Computed values

Compound  Symmetry  Case  Theory  Mean atomic volume [Å^3/atom]
trigonal PbRaSO<sub>6</sub>  P312, #149  -  r²SCAN  15.3
CuAu-ordered In<sub>0.5</sub>Ga<sub>0.5</sub>P  P-4m2, #115  -0.5% uniaxial strain along [001]  r²SCAN  22.8
Ba2Ga3Si  P6/mmm  -  PET-OMat-S (machine-learned potential)  28.4
monoclinic Al<sub>4</sub>PtIr  C2/m, #12  -  r²SCAN  14.3
trigonal In<sub>2</sub>TaTi<sub>3</sub>C<sub>2</sub>  P3m1, #156  -  LDA  14.4
orthorhombic AgNi<sub>5</sub>  Cmmm, #65  -  PET-OMat-S (machine-learned potential)  11.9
Ti2CuGe  P4/mmm  -0.5% biaxial strain in the (001) plane  PBEsol  14.3
half-Heusler HfCoBi  F-43m  -  PBEsol  19.0